Calculated properties

We ran GW (G0W0@HSE06) on Rb3SeS2 (P31m, trigonal) (start: HSE06) and found that its theoretical bandgap energy is 3.82 eV. We ran r2SCAN+rVV10 on Cs2P4S11 (P1) and found that its theoretical bandgap energy is 2.56 eV. When WOBr4 (I4, tetragonal) is calculated with GW (G0W0@r2SCAN), the theoretical bandgap energy is 2.20 eV. We ran DD-r2SCANH with spin-orbit coupling on ThOF2 (P-3c1, trigonal) and found that its theoretical bandgap energy is 8.26 eV. When ScPt2Be (Pnma, orthorhombic) is calculated with GGA-PBE, the theoretical bandgap energy is 0.00 eV. We ran HSE on Al2BiAs (I-42d, tetragonal) and found that its theoretical bandgap energy is 1.40 eV. We ran r²SCAN on NiPt (R-3m, rhombohedral) and found that its theoretical bandgap energy is 0.00 eV. Experimentally, Pt0.5Ni0.5 (alloy, disordered fcc, Fm-3m) has a band gap of 0 eV (a metal, no gap). When GeSi2O6 (I-42m) is calculated with GW (G0W0@r2SCAN), the theoretical bandgap energy is 9.16 eV. We ran r2SCAN+U on BaLa2Ni2O6 (I4/mmm, tetragonal) and found that its theoretical bandgap energy is 1.41 eV. When PtBi2 (Pnnm, orthorhombic) is calculated with r²SCAN, the theoretical bandgap energy is 0.00 eV. In experiments on PtBi2 (phase not stated), the band gap is 0 eV (a metal, no gap). When KTiF4 (P4/mmm, tetragonal) is calculated with HSE06+D3, the theoretical bandgap energy is 3.26 eV. We ran HSE on CsSnF3 (R3m, rhombohedral) and found that its theoretical bandgap energy is 4.13 eV. We ran HSE on La6PdI10 (P-1, triclinic) and found that its theoretical bandgap energy is 0.25 eV. We ran GGA-PBE on Cr3C2 (Pnma, orthorhombic) and found that its theoretical bandgap energy is 0.00 eV. Experimentally, Cr3C2 (Pnma) has a band gap of 0 eV (metallic, no gap). We ran HSE on Pb5O4S (P2_1/m, monoclinic) and found that its theoretical bandgap energy is 1.89 eV. We ran HSE on Bi2ScGaO6 (Cm, monoclinic) and found that its theoretical bandgap energy is 3.22 eV. When EuBi(BO3)2 (R-3, rhombohedral) is calculated with r²SCAN, the theoretical bandgap energy is 0.14 eV. We ran r2SCANh on CuFeO(AsO4) (C2/c, monoclinic) and found that its theoretical bandgap energy is 2.74 eV. When CsSO3F (Cc, monoclinic) is calculated with HSE, the theoretical bandgap energy is 7.16 eV. When K2Se2 (P-62m) is calculated with HSEsol, the theoretical bandgap energy is 1.52 eV. When ZnBe4O5 (I-4, tetragonal) is calculated with HSE, the theoretical bandgap energy is 6.89 eV. When BaLa2O4 (R-3m, rhombohedral) is calculated with HSE, the theoretical bandgap energy is 4.41 eV. We ran r²SCAN on Nb6Co7As7 (R3, rhombohedral) and found that its theoretical bandgap energy is 0.00 eV. We ran G0W0 with spin-orbit coupling on Ra2MgTeO6 (P63mc) and found that its theoretical bandgap energy is 5.18 eV.